DFT results

## a-HfPbBiO<sub>x</sub> (Hf:Pb:Bi = 53:24:23)
r2SCAN with HSE06's shift results
remark: a learned potential made the glass
calculated optical band gap (Tauc): 3.29 eV
refractive index at 633 nm: 2.204

## a-AlBaBO<sub>x</sub> (Al:Ba:B = 55:35:10)
DFT (r2SCAN) results
remark: a learned potential made the glass
ε<sub>s</sub>: 9.44

## amorphous Si27Ag14S59
DFT (r2SCAN) results
remark: a learned potential made the glass
ε<sub>s</sub>: 8.20

## amorphous Fe46Ni30P24
DFT (r2SCAN) results
remark: a learned potential made the glass
material density: 7.333 g/cc
average coordination number Z: 11.8
average bond length: 2.518 Å
E<sub>form</sub>: -0.202 eV atom⁻¹

## amorphous Si54Y25B13Al8 oxynitride with 25% N
DFT (r2SCAN) results
remark: a learned potential made the glass
ε<sub>s</sub>: 8.76

## amorphous Si83P17 oxide
r2SCAN with HSE06's shift results
remark: a learned potential made the glass
calculated optical band gap (Tauc): 7.97 eV
refractive index at 633 nm: 1.488

## a-B-Ca-Al-O-N (cation ratio B:Ca:Al = 58:37:5, N/(N+O) = 0.44)
r2SCAN+rVV10 results
remark: a learned potential made the glass
average bond length: 1.995 Å
E<sub>form</sub>: -2.13 eV atom⁻¹

## a-Si–Sb–S (14 at.% Si, 14 at.% Sb and 72 at.% S)
r2SCAN+D3 results
remark: a learned potential made the glass
E<sub>form</sub>: -0.324 eV atom⁻¹